Simulation summary

Crystal  Space group  Method  Calculated Eg^dir [eV]
CdZnS2  P3m1  HSE06 hybrid DFT  2.305
Cd2O6SiTi  Fm-3m  HSE06 hybrid DFT  2.215